DFT results

formula  space group  system  theory  remark  spin density integrated over the atom's Voronoi cell [electrons]
elemental silicon  -  Cr_i–Al_Si center, charge 0, spin 5/2, about C3v symmetry, nucleus: Si with 4 Si at 2.35 to 2.36 Å, 4.5 Å from the atom with the most spin, mean of 6 alike  DD-PBE0 on HSE06 geometries  -  0.011
monoclinic HfO2  P21/c  Cu on Hf's site, charge 0, spin 1/2, about C1 symmetry, nucleus: Cu with 4 O at 1.81 to 1.89 Å, part of the defect, 3.06 Å from the atom with the most spin  r²SCAN on HSE06 geometries  a lower, rearranged state exists  0.002